CaMg₂Sb₂ in P3̄m1, at 8 GPa / GW (G0W0 from PBE) / calculated E_gap: 1.13 eV
AuH₃Sr in R3m / LDA (VWN) / calculated E_gap: 0.40 eV
Bi₂ClH₂I₃ in P3m1 / DD-PBE0 / calculated E_gap: 1.55 eV
Bi2SSeTe in P21/m / evGW0@r2SCAN / calculated E_gap: 0.75 eV
AlZr₂ in I4/mcm, on the lattice of Zr2Si / r2SCAN / calculated E_gap: 0.00 eV [experiment: unstrained AlZr2 (phase not stated): band gap = 0 eV (metallic, no gap)]
SnSiS4 in I-4 / HSE06 / calculated E_gap: 3.43 eV
Mo₂RuTi₂ in I4/mmm / PBEsol / calculated E_gap: 0.00 eV
ordered CuGaSeTe₀.₅S₀.₅ in C2 / PBE0+SOC / calculated E_gap: 2.07 eV